Computed values

Calculations on Rh₃V₂ in I4/mmm, No. 139 with MACE-MPA-0 (machine-learned potential) yield an incompressibility of 208 GPa.
With r²SCAN+rVV10, we obtain for Se₄Te₂TiW₂ in P3m1, No. 156 a density of states within about 0.2 eV of the Fermi energy of 0.298 states/eV per atom.